crystal & space group & system & theory & remark & result & experiment \\
\hline
Be2GeSiAs4 & I-4 & - & MACE-MPA-0+D3(BJ) (machine-learned potential) & - & formation energy -0.2 eV/atom & - \\
Al3 Ga1 In2 P6 & Pm, #6 & Si-for-In substitution (site 2 of 2), 1 out of 4 & GGA-PBEsol & - & substitution energy 0.8 eV & - \\
InAl3PAs3 & R3m & (11-20) surface, 8.1 Å film & LDA & doubtful: it includes the strain energy of another functional's geometry & surface energy 0.9 J/m2 & - \\
Pd2 Sn1 Ti1 & I4/mmm, #139 & - & TM & doubtful: it includes the strain energy of another functional's geometry & formation energy -0.7 eV/atom & - \\
zinc germanate & R$\bar{3}$, #148 & In-for-Zn substitution (site 1 of 2), 1 out of 12 & MACE-MPA-0 (machine-learned potential) & - & substitution energy 0.5 eV & - \\
Ca1 Ga6 Pt4 & P$\bar{6}$m2, #187 & - & GGA-PBEsol & - & density of states within about 0.4 eV of the Fermi level 0.371 states/eV per atom & - \\
Fe1 Rh4 Si2 & R$\bar{3}$m, #166 & Ni-for-Fe substitution, 1 out of 4 & GGA-PBEsol & - & density of states within about 0.4 eV of the Fermi level 0.587 states/eV per atom; spin polarisation near the Fermi level -28.95 %; net spin moment of the cell 12.96 μB; largest spin moment on one atom 3.084 μB & - \\
Cu2 Hf3 Rh1(101) surface & P4/mmm, #123 & 9.2 Å slab & HSE & doubtful: it includes the strain energy of another functional's geometry & surface energy 1.9 J/m2 & - \\
Cu5 O8 Zn1 & I$\bar{4}$m2, #119 & Li-for-Cu substitution (4-fold site), 1 out of 10 & LDA & doubtful: the run may have ended in a false, metastable or unconverged electronic or spin state & density of states within about 0.4 eV of the Fermi level 0.980 states/eV per atom; net spin moment of the cell 0.020 μB; largest spin moment on one atom 0.005 μB & - \\
Nb1 Rh1(010) surface & P2$_1$/m, #11 & 6.8 Å slab & GGA-PBEsol & - & work function 4.6 eV & - \\
In1 Nb2 Ti2(110) surface & C2/m, #12 & 12.7 Å slab & GGA-PBEsol & - & density of states within about 0.2 eV of the Fermi level 1.287 states/eV per atom & - \\
Rh6 Ta1 V1 & P4/mmm, #123 & neutral vanadium on the Ta site, 32 atoms per supercell, pure elements as reference & r²SCAN & - & formation energy 0.9 eV & - \\
Cl6 Cs1 Li1 Sn1(11$\bar{2}$0) surface & P312, #149 & 13.0 Å slab & HSE & - & surface energy 0.2 J/m2 & - \\
tantalum disilicide & P3$_2$12, #153 & Sc-for-Ta substitution, 1 out of 9 & SCAN+rVV10 & - & density of states within about 0.4 eV of the Fermi level 0.261 states/eV per atom & - \\
Al2 As1 In1 Sb2 & P1, #1 & neutral Sb vacancy defect (next to 3 Al and 1 In), cell size N$_{atoms}$ = 24 & HSE & - & computed widest gap near the Fermi level 0.247 eV; computed gap between filled and empty levels 0.000 eV & - \\
La1 Mg1 Pt1 & P31m, #157 & - & HSE12s & - & density of states within about 0.4 eV of the Fermi level 0.623 states/eV per atom & - \\
LaIr2GaGe & P4/nmm & - & HSE & doubtful: it includes the strain energy of another functional's geometry & formation energy -0.9 eV/atom & - \\
BaWO4 & P21/m & (001) surface, 14.6 Å film & PET-OMAD-S (machine-learned potential) & - & surface energy 0.3 J/m2 & - \\
Ba3Ru2NiO9 & P-3m1 & neutral Ba vacancy (site 2 of 2), 30-atom cell & TPSS & not the ground state; doubtful: the moment doesn't fit the electron count, so bands are partly filled on this k-mesh & net spin moment of the cell 10.42 μB; largest spin moment on one atom 1.729 μB & - \\
Ga5 Ru1 Sc1 & P4/mmm, #123 & neutral Sc vacancy defect, 28 atoms per supercell, pure elements as reference & HSE & doubtful: it includes the strain energy of another functional's geometry & formation energy 2.9 eV & - \\
La4YCu5 & P4/mmm & - & WC & - & density of states within about 0.4 eV of the Fermi level 1.014 states/eV per atom & - \\
chalcopyrite copper gallium sulfide & I$\bar{4}$2d, #122 & Se-for-Ga substitution, 10% Se doping & HISS & - & computed widest gap near the Fermi level 1.284 eV; computed gap between filled and empty levels 1.157 eV; net spin moment of the cell 1 μB; largest spin moment on one atom 0.332 μB & undoped CuGaS2 (chalcopyrite, I-42d): band gap 2.43 eV (300 K) \\
HgS & Pmn21 & (100) surface, 3.8 Å film & GGA-PBEsol & - & share of 589 nm light that the free film absorbs 1.130 %; share of 193 nm light that the free film absorbs 5.763 % & - \\
Bi2 N1 Ti6(0001) surface & P$\bar{3}$m1, #164 & 19.2 Å slab & PET-OMAD-S (machine-learned potential) & - & surface energy 1.5 J/m2 & - \\
MnNiSTe & R3m & neutral Mn-on-Te antisite, 28-atom cell & r2SCAN+rVV10 & doubtful & density of states within about 0.4 eV of the Fermi level 0.433 states/eV per atom; spin polarisation near the Fermi level 47.24 %; net spin moment of the cell 30.03 μB; largest spin moment on one atom 4.405 μB & - \\
dizirconium silicide(100) surface & I4/mmm, #139 & 5.8 Å slab & LDA & - & work function 3.8 eV & - \\
Hg1 P2(001) surface & P4$_3$2$_1$2, #96 & 19.6 Å slab & TM & - & electron affinity 3.5 eV & - \\
scandium monosulfide & P6$_3$/mmc, #194 & - & GGA-PBEsol & - & density of states within about 0.4 eV of the Fermi level 0.391 states/eV per atom & - \\
Ta8Nb5 & P-1 & - & HSE03 & - & density of states within about 0.4 eV of the Fermi level 1.148 states/eV per atom & - \\
K1 S2 Yb1 & - & slab model of the (11$\bar{2}$0) surface, approximately 8 Å thick & BEEF-vdW & 4f levels left out & electron affinity 2.6 eV & - \\
B1 Ga2 P3 & P3m1, #156 & neutral B vacancy defect (site 1 of 2), 48 atoms per supercell, pure elements as reference & LDA & doubtful: it includes the strain energy of another functional's geometry & formation energy 1.4 eV & - \\
Mg3 Sr4 & P6/mmm, #191 & - & rev-vdW-DF2 & - & density of states within about 0.4 eV of the Fermi level 1.121 states/eV per atom & - \\